perovskite SrTiO3 with 1 Zn for Ti and 2 Ta for Ti in 8 formula units (lowest arrangement found, stress-free, space group P1, pseudocubic axes a ≤ b ≤ c) was studied in PBEsol on r2SCAN+rVV10 geometries (remark: not checked against measurements; its symmetry isn't settled), where its mean Z*aa(O) equals -3.01 e, its mean Born effective charge Z*bb of O equals -3.01 e and its mean cc component of the Born effective charge tensor of O equals -2.92 e.

Within B2GP-PLYP-D3(BJ)//ωB97X-D3(BJ), gaseous Li(allyl) (name: (allyl)lithium) (remark: not checked against measurements; more diffuse functions might bind the anion more) is found to have an adiabatic electron affinity of 0.18 eV and a vertical detachment energy of the anion of 0.18 eV.

Within a collision-limit estimate on ωB97M(2)//PBE0-D3(BJ), the gas-phase reaction Ga(dmamp)3 → Ga(dmamp)2 + dmamp (dmamp: 1-dimethylamino-2-methyl-2-propoxo) (remark: not checked against measurements) is found to have a log10 of an upper bound on the high-pressure rate constant in s⁻¹ at 200 °C of -22.1, a log10 of an upper bound on the high-pressure rate constant in s⁻¹ at 300 °C of -14.3 and a log10 of an upper bound on the high-pressure rate constant in s⁻¹ at 400 °C of -8.8.

Within one-shot HSE06 on r2SCAN+rVV10 orbitals and geometries, a free-standing (111) film of 2 cation layers cut from polar orthorhombic (Pca21) Hf0.5Zr0.5O2 (polar axis c, Hf and Zr in alternate planes, with 4 × (O replaced by 2 F) on each face per 45 Å² cell) (remark: not checked against measurements; it may have no barrier to the lower form; only metastable) is found to have an IE shift vs. bare film (from bulk Ev, avg. of both faces) of 2.71 eV.

Within ωB97M-V without VV10//ωB97X-D3(BJ), gaseous c-C5F10 (name: decafluorocyclopentane) is found to have a net dipole moment of 0.06 D and a rotationally averaged electronic polarisability in the static limit of 9.78 Å³.

Within DFT (r2SCAN), a Zn atom (bonded to 3 O; to 4 O without the defect; 3.72 Å from the defect) at interstitial H (charge -1; as a hydroxyl; nearest metals Zn at 2.3 Å, Zn at 2.4 Å, In at 2.5 Å, In at 2.7 Å and In at 3.3 Å) in amorphous In-Ga-Zn oxide (In:Ga:Zn = 2:1:2) (remark: not checked against measurements; a learned potential made the glass; metals trap two of the electrons, and in HSE06 such forms are almost never as stable as charge +1; includes a lasting rearrangement of the glass; without the cell's charged background, about 0.2 eV higher per unit of positive charge; with the core hole its sign may differ) is found to have an initial-state Zn 1s core-level binding energy shift relative to the Zn average in the defect-free film of 0.71 eV and a change in the atom's initial-state Zn 1s binding energy on introducing the defect of 1.17 eV.

The reaction Si-N + NH3 → Si-NH2 + H-N of one molecule with one Si-N bond in hydrogenated amorphous silicon carbonitride (a-SiCN:H, 39 at.% H, Si₃₆N₂₂C₂₈H₅₄ cell) (single typical site: bond length 1.72 Å, Si under attack with 3 N and 1 C neighbors, departing N with 1 H and 2 Si neighbors at 118° and 128° to the bond) was studied in r2SCAN on r2SCAN+rVV10 geometries (remark: barely checked against measurements; the glass is a bond-switching model; other bonds change too; probably about 0.2 eV too low, to judge by coupled cluster on molecules; the highest of 2 saddles), where its relative TS energy ΔETS (w.r.t. the gas-phase reactant and guest-free glass) equals 3.21 eV and its activation energy relative to the molecule's lowest-energy state next to the bond equals 2.67 eV.

One NH3 molecule in organosilicate glass (SiCOH) with one methyl group to three Si (modelled as Si30C10O55H30) (at one cell's bottleneck, centred 1.25 Å from the nearest atom of the undisturbed glass, closest contact H to O 2.10 Å) was studied in rev-vdW-DF2 on r2SCAN+rVV10 geometries (remark: not checked against measurements; the glass is a bond-switching model; a lower path may be missing), where its ETS − E_gas for permeation (TS: highest point of the easiest path through the glass, gas: free-gas reference state) equals 0.39 eV and its energy barrier for diffusion along the easiest path through the glass (highest point minus lowest-energy site) equals 0.80 eV.

Within transition-state theory on rev-vdW-DF2//r2SCAN+rVV10, the reaction NH3(g) + CH3* → NH2* + CH4(g) (exchange with a surface group; the molecule's H atom bonds to the surface group's C atom, and the rest of the molecule stays on the surface) at a surface Ga atom on otherwise clean GaN(101̄0) at ε∥ = +3.0% (neighbouring N site occupied by H, cell area 1.40 nm²) (remark: not checked against measurements) is found to have a log10 r (r in s⁻¹ per free site), from the gas phase at 1 Torr and 700 °C of 1.7, a log10 r (r in s⁻¹ per free site), from the gas phase at 1 Torr and 900 °C of 1.8, a log10 r (r in s⁻¹ per free site), from the gas phase at 1 Torr and 1100 °C of 2.0, a common logarithm of the rate constant in s⁻¹ for the adsorbed reactant to cross the barrier at 700 °C of 6.1, a common logarithm of the rate constant in s⁻¹ for the adsorbed reactant to cross the barrier at 900 °C of 7.4 and a common logarithm of the rate constant in s⁻¹ for the adsorbed reactant to cross the barrier at 1100 °C of 8.3.

Within LDA + Kubo-Greenwood on PBEsol geometries, amorphous Ni5Al3 (melt-quenched, atoms at rest) (remark: the same calculation in r2SCAN missed its lab check on glasses; a learned potential made the glass) is found to have a residual (temperature-independent) part of the resistivity of 84.4 uOhm cm.

Within ωB97M-V//ωB97X-D3(BJ), the dipolar dissociation (DD) channel e⁻ + MoHCl₃ → H⁻ + [MoCl₃]⁺ + e⁻ (gas phase) (remark: not checked against measurements) is found to have a 0 K thermochemical threshold energy of 10.70 eV.

Within DFT-LDA, Ca-alloyed BaTiO₃ perovskite with 1 Ca on the Ba sublattice per 8 formula units (stress-free, space group Cm, pseudocubic axes a ≤ b ≤ c) (remark: the same calculation in r2SCAN+rVV10 missed its lab check; functionals give different space groups; the cell is polar, so this may be a frozen ferroelectric's response) is found to have a soft-mode frequency along the a axis of 64 cm^-1, a b-axis soft-mode frequency of 64 cm^-1, a soft-mode wavenumber along c of 70 cm^-1, a proportion of the ionic dielectric response along a arising from the soft phonon of 0.47, a fraction of the b-axis ionic permittivity due to the soft mode of 0.47 and a fractional soft-mode contribution to ε_ion along c of 0.23.